Calculated properties

With DFT-r2SCAN, we obtain for Y8GeAs3Se4 [R-3m, rhombohedral] a CIELAB lightness L* of 57, a CIE 1976 a* coordinate of 3, a color parameter b* of -6 and a C*_ab of 7.